Within HSE06 ΔSCF on r2SCAN+rVV10 geometries, a Sb atom (in C2H7NOSb; bonded to O and N, and to O of the surface) of the adsorbed product of the step O-Sb(NMe2)2* + H2O → O-Sb(NMe2)(OH)* + HNMe2 (earlier: Sb(NMe2)3 binds at O-H and loses NMe2 as HNMe2) on α-cristobalite SiO2(101) slab with single (Q3) silanols at a coverage of 4.9 nm⁻² (adsorbed at a surface density of 0.61 × 10¹⁴ per cm²) (remark: its lab check passed, but had no case like this; its calibration, in a metal, may not carry over; the product may have lower forms; less sure, as electrons probably drifted into a level that the hole pulls down) is found to have a Sb 3d5/2 BE (vs. E_vac of the adsorbate-free surface, one-point calibration to experiment) of 536.69 eV.